First-principles data

crystal  system  method  remark  result
amorphous InGaZnO_x (In/Ga/Zn molar ratio 2/1/1)  O atom (bonded to 3 In and 1 Ga at 1.92 to 2.42 Å), no defects, quench #2  LAK on r2SCAN geometries  such values missed their lab check; a learned potential made the glass  ¹⁷O quadrupole coupling constant (C_Q) 1.25 MHz
Ruddlesden-Popper phase Sr2TiO4  epitaxial (001) film at 0% misfit strain, I4/mmm symmetry, axes referred to the undistorted Ruddlesden-Popper cell, a ≤ b  LDA  the same calculation in PBEsol on the r2SCAN+rVV10 structure missed its lab check  ε∞,aa 5.14; bb component of the electronic dielectric tensor 5.14; cc component of the high-frequency dielectric tensor ε∞ 4.85